* ordered Sc<sub>0.4</sub>Ga<sub>0.2</sub>Al<sub>0.4</sub>N [No. 166], neutral antisite Sc on the Al sublattice, supercell size: 40 atoms, reference: pure elements: GGA-PBEsol E<sub>form</sub> -1.2 eV
* ordered Mg<sub>0.5</sub>Cd<sub>0.25</sub>Zn<sub>0.25</sub>O [No. 123], neutral missing Mg atom (site 2 of 2), supercell size: 32 atoms, reference: pure elements: PBEsol+D3(BJ) (remark: doubtful: it includes the strain energy of another functional's geometry) E<sub>form</sub> 7.3 eV
* lithium manganese phosphate (LiMnPO<sub>4</sub>) [No. 63], neutral missing O atom (3-fold site), supercell size: 28 atoms, reference: pure elements: HSE06 hybrid DFT (remark: not the ground state; doubtful: it includes the strain energy of another functional's geometry) E<sub>form</sub> 4.8 eV
* CoGa<sub>10</sub>NiSc<sub>2</sub> [No. 123], neutral antisite Sc on the Ga sublattice (next to 2 Co, 7 Ga and 2 Sc), supercell size: 28 atoms, reference: pure elements: PET-OMAD-S (machine-learned potential) E<sub>form</sub> -0.1 eV
* AsNOTh<sub>2</sub> [No. 156], neutral missing Th atom (next to 1 N and 3 O), supercell size: 30 atoms, reference: pure elements: r2SCAN meta-GGA E<sub>form</sub> 8.3 eV
* Cl<sub>6</sub>CsMnV [No. 149], neutral vanadium self-interstitial, supercell size: 27 atoms, reference: pure elements: GGA-PBEsol E<sub>form</sub> 1.3 eV
* Ba<sub>3</sub>N<sub>2</sub>NiO [No. 123], neutral missing Ba atom (6-fold site), supercell size: 28 atoms, reference: pure elements: GGA-PBEsol E<sub>form</sub> 3.5 eV
* Ag<sub>2</sub>CdS<sub>2</sub>Se<sub>2</sub>Sn [No. 5], neutral antisite S on the Sn sublattice, supercell size: 32 atoms, reference: pure elements: rev-vdW-DF2 (remark: doubtful: it includes the strain energy of another functional's geometry) E<sub>form</sub> 2.6 eV
* Br<sub>6</sub>InScTl<sub>2</sub> [No. 146], neutral missing Tl atom (site 2 of 2), supercell size: 30 atoms, reference: pure elements: DFT-LDA (remark: doubtful: it includes the strain energy of another functional's geometry) E<sub>form</sub> 2.1 eV
* Nb<sub>6</sub>NiRh [No. 200], neutral antisite Nb on the Ni sublattice, supercell size: 32 atoms, reference: pure elements: GGA-PBEsol E<sub>form</sub> 0.5 eV
* vanadium(III) chloride (VCl<sub>3</sub>) [No. 162], neutral missing vanadium atom, V-rich limit, 24-atom supercell: r2SCAN meta-GGA (remark: doubtful: it includes the strain energy of another functional's geometry) E<sub>form</sub> 5.5 eV
* AuBi<sub>2</sub>Ca [No. 129], neutral antisite Bi on the Au sublattice, supercell size: 32 atoms, reference: pure elements: SevenNet-0 (machine-learned potential) E<sub>form</sub> 0.6 eV
* Al<sub>3</sub>GaN<sub>6</sub>Sc<sub>2</sub> [No. 156], neutral missing N atom (site 3 of 6), supercell size: 48 atoms, reference: pure elements: r2SCAN+D3(BJ)-ATM E<sub>form</sub> 3.6 eV
* Ni2B [Fm-3m], neutral Ni vacancy, 24-atom cell, B-rich: PET-OMAD-S (machine-learned potential) E<sub>form</sub> 1.3 eV
* ordered MoS<sub>1.75</sub>Te<sub>0.25</sub> [No. 156], neutral missing Mo atom (site 4 of 4), supercell size: 36 atoms, reference: pure elements: r2SCAN meta-GGA (remark: doubtful: it includes the strain energy of another functional's geometry) E<sub>form</sub> 3.8 eV
* PSe<sub>3</sub>Te<sub>4</sub>Y<sub>8</sub> [No. 166], neutral antisite Te on the Y sublattice (next to 3 Se and 3 Te), supercell size: 32 atoms, reference: pure elements: optPBE-vdW (remark: doubtful: it includes the strain energy of another functional's geometry) E<sub>form</sub> 2.4 eV
* Cd<sub>3</sub>Mg<sub>3</sub>S<sub>5</sub>Se [No. 6], neutral antisite Cd on the Mg sublattice (site 2 of 3), supercell size: 24 atoms, reference: pure elements: PET-OMat-S (machine-learned potential) E<sub>form</sub> 1.5 eV
* AsNbO4 [Pc], neutral O vacancy (site 2 of 4), 24-atom cell, from the pure elements: HSE06 hybrid DFT E<sub>form</sub> 4.5 eV
* Au3Cu7 [P-1], neutral Cu vacancy (site 4 of 4), 30-atom cell, Cu-rich: vdW-DF-cx (remark: doubtful: it includes the strain energy of another functional's geometry) E<sub>form</sub> 1.1 eV
* Al<sub>3</sub>CuPd<sub>2</sub> [No. 164], neutral antisite Pd on the Cu sublattice, supercell size: 36 atoms, reference: pure elements: GGA-PBEsol (remark: doubtful) E<sub>form</sub> -1.4 eV
* Al<sub>6</sub>As<sub>3</sub>P<sub>2</sub>Sb [No. 156], neutral antisite P on the Sb sublattice, supercell size: 48 atoms, reference: pure elements: HSE06 hybrid DFT (remark: doubtful: it includes the strain energy of another functional's geometry) E<sub>form</sub> -1.2 eV
* C<sub>4</sub>MoTi<sub>6</sub>V [No. 160], neutral missing Ti atom (site 1 of 2), supercell size: 24 atoms, reference: pure elements: DFT-LDA (remark: doubtful: it includes the strain energy of another functional's geometry) E<sub>form</sub> 4.7 eV
* Cu<sub>2</sub>Mg [No. 194], neutral missing Cu atom (site 1 of 2), Cu-rich limit, 36-atom supercell: PET-MAD-S 1.6 (machine-learned potential) E<sub>form</sub> 1.0 eV
* Mo<sub>3</sub>NbS<sub>7</sub>Se [No. 8], neutral missing Mo atom (next to 6 S), supercell size: 24 atoms, reference: pure elements: DFT-LDA (remark: doubtful: it includes the strain energy of another functional's geometry) E<sub>form</sub> 5.5 eV
* MoNbRhTa [No. 216], neutral missing Rh atom, supercell size: 32 atoms, reference: pure elements: r2SCAN meta-GGA (remark: doubtful) E<sub>form</sub> 2.8 eV
* Fe4AlSi3 [P4/mmm], neutral Si vacancy (site 2 of 3), 32-atom cell, from the pure elements: MACE-MPA-0 (machine-learned potential) E<sub>form</sub> 3.5 eV
* AlClS [No. 11], neutral Cl self-interstitial, supercell size: 48 atoms, reference: pure elements: optB86b-vdW (remark: doubtful: it includes the strain energy of another functional's geometry) E<sub>form</sub> 1.1 eV
* ordered GaTe<sub>0.375</sub>Se<sub>0.375</sub>S<sub>0.25</sub> [No. 8], neutral missing Ga atom (site 8 of 8), supercell size: 32 atoms, reference: pure elements: rVV10 E<sub>form</sub> 2.3 eV
* Pd<sub>6</sub>TaZn [No. 123], neutral missing Zn atom, supercell size: 32 atoms, reference: pure elements: HSE06 hybrid DFT (remark: doubtful: it includes the strain energy of another functional's geometry) E<sub>form</sub> 3.0 eV
* AsSiTe<sub>2</sub>Ti<sub>2</sub>, neutral missing Te atom in a sheet, supercell size: 24 atoms, reference: pure elements: DFT-LDA (remark: doubtful: it includes the strain energy of another functional's geometry) E<sub>form</sub> 2.7 eV
* AlCuMo<sub>2</sub>Ru<sub>4</sub> [No. 166], neutral missing Ru atom (8-fold site), supercell size: 32 atoms, reference: pure elements: HSE06 hybrid DFT (remark: doubtful: it includes the strain energy of another functional's geometry) E<sub>form</sub> 2.7 eV
* ordered Cd<sub>0.5</sub>Zn<sub>0.5</sub>In<sub>2</sub>O<sub>4</sub> [No. 12], neutral missing O atom (next to 3 In and 1 Zn), supercell size: 28 atoms, reference: pure elements: r2SCAN meta-GGA E<sub>form</sub> 3.8 eV